Calculated properties

[HSE06] a Ga dangling bond (backed by three N) with added F near the interface of Si3N4 on the polar faces of GaN, 0.6 Å into the GaN from interface 1, the Ga face, (0001), of GaN against Si3N4 (remark: one site in one model; the site was built around H, so may be tight; a lower structure may be missing; the passivant also bonds to other atoms; not checked against measurements): binding energy (positive if bound) relative to a free F atom (charge 0 before and after) = 6.12 eV, binding energy (positive if bound) relative to a free F atom (Fermi level at mid-gap of GaN) = 5.08 eV
[r2SCAN] an N dangling bond (backed by two Si) with added F near the interface of Si3N4 on the polar faces of Al0.25Ga0.75N, 3.3 Å into the amorphous Si3N4 from interface 1, the metal face, (0001), of Al0.25Ga0.75N against Si3N4 (remark: one site in one model; the defect moves or rebonds away from this site; the site was built around H, so may be tight; a lower structure may be missing; the passivant doesn't stay bonded at the defect; not checked against measurements): binding energy (positive if bound) relative to a free F atom (charge -1 before and after) = 2.30 eV, binding energy (positive if bound) relative to a free F atom (Fermi level at mid-gap of Al0.25Ga0.75N) = 2.30 eV, binding energy (positive if bound) relative to a free F atom (Fermi level at the CBM of Al0.25Ga0.75N) = 3.75 eV
[HISS] ordinary Si-Si bond with an additional fluorine atom close to the interface between SiO2 and fully relaxed Si0.5Ge0.5(001), 0.7 Å into the Si0.5Ge0.5 from interface 2 (remark: one site in one model; not checked against measurements): binding energy (positive if bound) relative to a free F atom (charge 0 before and after) = 3.58 eV, binding energy (positive if bound) relative to a free F atom (Fermi level at the VBM of Si0.5Ge0.5) = 4.28 eV, binding energy (positive if bound) relative to a free F atom (Fermi level at mid-gap of Si0.5Ge0.5) = 3.69 eV
[HISS] interfacial N dangling bond backed by two Al and one Ga, with F added, in SiO2 on the polar faces of Al0.25Ga0.75N, 1.0 Å into the Al0.25Ga0.75N from interface 2, the N face, (000-1), of Al0.25Ga0.75N against SiO2 (remark: one site in one model; the site was built around H, so may be tight; a lower structure may be missing; not checked against measurements): binding energy (positive if bound) relative to a free F atom (charge 0 before and after) = 1.80 eV, binding energy (positive if bound) relative to a free F atom (Fermi level at the VBM of Al0.25Ga0.75N) = 1.80 eV
[r2SCAN] an O vacancy with added F near the interface of orthorhombic Hf0.5Zr0.5O2(100) on amorphous SiO2, 0.3 Å into the orthorhombic Hf0.5Zr0.5O2 from interface 2 (remark: one site in one model; the defect moves or rebonds away from this site; includes a wider rearrangement of the stack; not checked against measurements): binding energy (positive if bound) relative to a free F atom (charge +1 before and after) = 6.33 eV, binding energy (positive if bound) relative to a free F atom (Fermi level at the VBM of orthorhombic Hf0.5Zr0.5O2) = 2.67 eV, binding energy (positive if bound) relative to a free F atom (Fermi level at mid-gap of orthorhombic Hf0.5Zr0.5O2) = 4.89 eV, binding energy (positive if bound) relative to a free F atom (Fermi level at the CBM of orthorhombic Hf0.5Zr0.5O2) = 4.30 eV